Computed values

According to rSCAN, ordered Sr0.25Ca0.75ZrO3 [Pm, #6] (remark: doubtful: it includes the strain energy of another functional's geometry) has an energy of mixing from SrZrO3 and CaZrO3 in the Pnma structure of 7.105 meV/atom. At the PBEsol level, CoSe (cobalt monoselenide) [R3m, #160] shows a density of states within about 0.4 eV of the Fermi level of 0.831 states/eV per atom. According to PBEsol+SOC, a film with its surfaces parallel to the (0001) planes of Al (aluminium) (approximately 14 Å thick, with Ag on the outermost Al sites) (remark: doubtful) has a density of states within about 0.2 eV of the Fermi level of 0.486 states/eV per atom. At the PBEsol level, antimony on the germanium site (next to 2 Ge and 2 Sn) in ordered Sn0.5Ge0.5 [P-4m2, #115] (1 out of 16) shows a density of states within about 0.4 eV of the Fermi level of 0.165 states/eV per atom. At the vdW-DF-cx level, Ga4Ir2Sc [R-3m, #166] (remark: doubtful: it includes the strain energy of another functional's geometry) shows an energy of formation of -0.60 eV/atom. At the HSE12 level, AlB3N3As [Pm, #6] shows a density of states within about 0.4 eV of the Fermi level of 0.112 states/eV per atom. According to PBEsol, a neutral Pd vacancy (10-fold site) in ScPdSn [P-62c] (36-atom cell) has a density of states within about 0.4 eV of the Fermi level of 0.434 states/eV per atom. According to HSE06, the Al2Rh3Mo(110) surface [P4/mmm, #123] (film 4.0 angstroms in thickness) has a theoretical band gap of 0.00 eV. At the r2SCAN+SOC level, the (001) surface of V5Ru2 [C2/m] (13.1 Å film) shows a density of states within about 0.2 eV of the Fermi level of 0.810 states/eV per atom. According to r2SCAN+SOC, a neutral hydrogen interstitial in ZnWNb14 [P4/mmm, #123] (simulation box of 32 atoms) has a density of states within about 0.4 eV of the Fermi level of 0.973 states/eV per atom. At the r2SCAN level, a neutral missing ytterbium atom in NiYbC2 [Amm2, #38] (supercell size: 32 atoms, reference: pure elements) (remark: doubtful: it includes the strain energy of another functional's geometry) shows a defect formation energy of 5.28 eV. At the SCAN+rVV10 level, Pb substituting for Ga (site 3 of 3) in Ga3AlAs2Sb2 [Pm] (1 in 12) shows a theoretical gap between filled and empty levels of 0.000 eV. According to PBEsol, NiHf2Si2 [C2/m, #12] has a volume of 15.3 Å³/atom. At the r2SCAN level, CoTaHf3Zr [Imm2, #44] (remark: doubtful) shows an energy of formation of -0.05 eV/atom. According to N12, YSr4Se5 [I4/m, #87] has a density of states within about 0.4 eV of the Fermi level of 0.266 states/eV per atom. At the r2SCAN level, lithium on the copper site in CuYOSe [P4/nmm, #129] (1 out of 8) shows a lattice constant a of 3.875 Å, a lattice constant c of 8.748 Å, a mean distance from the doped site to its 8 nearest neighbours of 2.646 Å and a change in volume per atom of 0.292 %. At the HISS level, silver on the copper site in AlCu2IrSc4 [R-3m, #166] (1 out of 8) shows a density of states within about 0.4 eV of the Fermi level of 0.453 states/eV per atom. According to r2SCAN, In2AgNaTe4 [I-4, #82] has a lattice constant a of 6.760 Å and a lattice constant c of 12.67 Å. At the HSE06 level, Ga2Zn6Y [P4/mmm, #123] shows a density of states within about 0.4 eV of the Fermi level of 0.212 states/eV per atom. According to HSEsol, the CdSrBaAs2(100) surface [Cmc2_1, #36] (film 9.0 angstroms in thickness) (remark: doubtful: it includes the strain energy of another functional's geometry) has a surface energy of 0.86 J/m2. According to r2SCAN, a (100) film of Sc2Al3Ge2 (about 10 Å thick (on the ordered crystal's own axes), with In for the outermost Al) has a density of states within about 0.2 eV of the Fermi level of 0.445 states/eV per atom. At the r2SCAN level, indium on the chromium site in CrZrBa2O6 [Fm-3m, #225] (1 out of 4) shows a substitution energy of 2.37 eV. At the r2SCAN level, a neutral missing nitrogen atom (site 3 of 5) in WNb6C2N5 [P1, #1] (simulation box of 28 atoms) shows a density of states within about 0.4 eV of the Fermi level of 0.262 states/eV per atom. At the PBEsol level, the MnSrSi(100) surface [P4/nmm, #129] (film 5.9 angstroms in thickness) shows a density of states within about 0.2 eV of the Fermi level of 0.901 states/eV per atom, a spin polarisation near the Fermi level of 7.19 % and a largest spin moment on one atom of 2.143 μB.